Simulation summary

interstitial H in amorphous In-Al-Zn-O with an In:Al:Zn atomic ratio of 3:1:2, realization no. 5 of the 154-atom cell
functional: r²SCAN
remark: a learned potential made the glass; not checked against measurements
mean energy over all O sites relative to the most stable form found, charge +1: 0.89 eV
spread (standard deviation) of the site energies over all O sites, charge state +1: 0.39 eV

interstitial H in amorphous In-Si-Zn-O with an In:Si:Zn atomic ratio of 3:1:2, realization no. 4 of the 145-atom cell
functional: r²SCAN
remark: a learned potential made the glass; not checked against measurements
mean energy over all O sites relative to the most stable form found, charge +1: 0.84 eV
spread (standard deviation) of the site energies over all O sites, charge state +1: 0.43 eV